First-principles data

* rubidium sodium niobium sulfide Rb<sub>2</sub>NaNbS<sub>4</sub> in P-1: r²SCAN+rVV10 C45 -1.1 GPa, C46 -1.6 GPa, C56 0.0 GPa
* barium titanium oxide Ba<sub>4</sub>Ti<sub>11</sub>O<sub>26</sub> in P1: DFT (r2SCAN) C45 -0.5 GPa, C46 -0.1 GPa, C56 -8.6 GPa
* MnTiVSe<sub>2</sub>S<sub>2</sub> in Cm: DFT (r2SCAN) C11 109 GPa, C12 39.1 GPa, C13 32.5 GPa, C22 130 GPa, C23 34.5 GPa, C33 118 GPa
* C5H7N5O6 in P-1: r²SCAN+rVV10 C45 -4.9 GPa, C46 -3.1 GPa, C56 3.9 GPa